Simulation summary

- RuN2 (space group Pnnm), at 6 GPa: PET-OMAD-S (machine-learned potential) volume 9 Å³/atom
- orthorhombic CaYAuTe3 (space group Cmcm): DFT-r2SCAN volume 29 Å³/atom
- tetragonal Pt5Ag4 (space group I4/mmm): DFT-r2SCAN volume 16 Å³/atom
- rhombohedral Ta2GaB (space group R3m): DFT-HSE06 volume 15 Å³/atom
- GaAlAsSb (space group P3m1): DFT-PBEsol volume 26 Å³/atom
- trigonal CoNiCuAl3 (space group P3m1), +0.8% isotropic strain within the (11-20) plane: DFT-r2SCAN volume 12 Å³/atom
- rhombohedral In7N2P4As (space group R3m), under uniaxial strain of -1.5% in the [11-20] direction: r2SCAN+D4 volume 23 Å³/atom
- tetragonal NaMnSb (space group P4/nmm), under uniaxial strain of -1% in the [100] direction: DFT-PBEsol volume 25 Å³/atom